DFT results

formula; space group; system; method; remark; result
tetragonal Pt2CuAl; #123; +1.2% [001] uniaxial strain; EAM (force field); doubtful: it relaxed to a cell whose proportions differ from the given one's by over 8%; lowest optical-branch frequency at the BZ center (negative for an imaginary mode) 100.4 cm-1
tetragonal LaC2; #139; fixed YC2 cell; PBEsol; -; lowest optical-branch frequency at the BZ center (negative for an imaginary mode) 372.4 cm-1
rhombohedral WSiC2; #160; -; PBEsol; -; lowest optical-branch frequency at the BZ center (negative for an imaginary mode) 132.5 cm-1
orthorhombic RuOS; #65; -; MACE-MPA-0 (machine-learned potential); doubtful: it relaxed to a cell whose proportions differ from the given one's by over 8%; lowest optical-branch frequency at the BZ center (negative for an imaginary mode) -106.4 cm-1
tetragonal HgZn3S4; #115; +2.4% equibiaxial strain in (001); PBE+D3(BJ); -; lowest optical-branch frequency at the BZ center (negative for an imaginary mode) 34.88 cm-1
cubic CaAl2; #227; fixed BaAl2 cell; PBEsol; -; lowest optical-branch frequency at the BZ center (negative for an imaginary mode) 140.6 cm-1
tetragonal K2PbCdCl6; #123; -; SevenNet-l3i5 (machine-learned potential); -; lowest optical-branch frequency at the BZ center (negative for an imaginary mode) -49.81 cm-1
orthorhombic W3MoO12; #25; -; PBEsol; -; lowest optical-branch frequency at the BZ center (negative for an imaginary mode) -222.4 cm-1
tetragonal AgPO2; #99; at 1.5 GPa; PET-OMAD-S (machine-learned potential); -; lowest optical-branch frequency at the BZ center (negative for an imaginary mode) -120.5 cm-1
orthorhombic LiScSTe; #25; -; PBE; -; lowest optical-branch frequency at the BZ center (negative for an imaginary mode) 75.85 cm-1
LaCuOS; P4/nmm; +1% biaxial strain in the (001) plane; PBEsol; -; "lowest optical-branch frequency at the BZ center (negative for an imaginary mode) 68.61 cm-1; one-third of the trace of the high-frequency dielectric tensor 7.657; n_avg (long-wavelength limit, mean over directions) 2.767"
rhombohedral B4AlNAs4; #160; -; PBEsol; -; lowest optical-branch frequency at the BZ center (negative for an imaginary mode) 82.60 cm-1
hexagonal TaSiC2; #186; -; PET-OMat-S (machine-learned potential); -; lowest optical-branch frequency at the BZ center (negative for an imaginary mode) 60.40 cm-1
hcp Ru; -; -; EAM (force field); -; lowest optical-branch frequency at the BZ center (negative for an imaginary mode) 159.5 cm-1
trigonal Te; #154; -1.5% [1-100] uniaxial strain; PBE+D3(BJ); -; lowest optical-branch frequency at the BZ center (negative for an imaginary mode) 79.02 cm-1
cubic Cr4AlS8; #216; -; PET-OMat-S (machine-learned potential); -; lowest optical-branch frequency at the BZ center (negative for an imaginary mode) 144.0 cm-1
tetragonal ScInAl2N4; #82; -; PET-OMAD-S (machine-learned potential); -; lowest optical-branch frequency at the BZ center (negative for an imaginary mode) 170.7 cm-1
hexagonal LaHg2; #191; -3% equibiaxial strain in (0001); PET-OMat-S (machine-learned potential); -; lowest optical-branch frequency at the BZ center (negative for an imaginary mode) 32.38 cm-1
trigonal CuGaO2; #156; -; SevenNet-0 (machine-learned potential); -; lowest optical-branch frequency at the BZ center (negative for an imaginary mode) 57.08 cm-1
orthorhombic SnGe; #51; +2.25% shear deformation between [100] and [010]; PBE+D3(BJ); -; lowest optical-branch frequency at the BZ center (negative for an imaginary mode) 44.62 cm-1
tetragonal CdHgTe2; #115; at 3 GPa; Stillinger-Weber (force field); -; lowest optical-branch frequency at the BZ center (negative for an imaginary mode) 64.19 cm-1
rhombohedral YSc2AlN4; #160; -; PET-OMAD-S (machine-learned potential); -; lowest optical-branch frequency at the BZ center (negative for an imaginary mode) 118.4 cm-1
monoclinic RbNaH2O2; #6; -3% [001] uniaxial strain; PBEsol; -; "lowest optical-branch frequency at the BZ center (negative for an imaginary mode) -217.7 cm-1; one-third of the trace of the high-frequency dielectric tensor 2.361"
orthorhombic CaMgOS; #47; -; MACE-MPA-0 (machine-learned potential); -; lowest optical-branch frequency at the BZ center (negative for an imaginary mode) -192.7 cm-1
rhombohedral InGaSeTe; #160; +0.5% equibiaxial strain in (0001); PBE+D3(BJ); -; lowest optical-branch frequency at the BZ center (negative for an imaginary mode) 43.36 cm-1
rutile-type ZrO2; -; -; PBE; -; lowest optical-branch frequency at the BZ center (negative for an imaginary mode) 116.1 cm-1
orthorhombic WMo2Si6; #21; -1.5% [010] uniaxial strain; PBEsol; -; lowest optical-branch frequency at the BZ center (negative for an imaginary mode) 170.8 cm-1
wurtzite ZnS; -; -; Stillinger-Weber (force field); -; lowest optical-branch frequency at the BZ center (negative for an imaginary mode) 84.91 cm-1
rutile GeO2; #136; at 5 GPa; PBEsol; -; lowest optical-branch frequency at the BZ center (negative for an imaginary mode) 142.3 cm-1
Co2CuAl3; C2/m; -; PET-OMat-S (machine-learned potential); -; lowest optical-branch frequency at the BZ center (negative for an imaginary mode) 116.5 cm-1
monoclinic Al4Se3S; #8; -; PET-OMat-S+D3(BJ) (machine-learned potential); -; lowest optical-branch frequency at the BZ center (negative for an imaginary mode) 48.76 cm-1
rhombohedral GaAlN2; #160; +3% equibiaxial strain in (0001); PBE; -; lowest optical-branch frequency at the BZ center (negative for an imaginary mode) 181.1 cm-1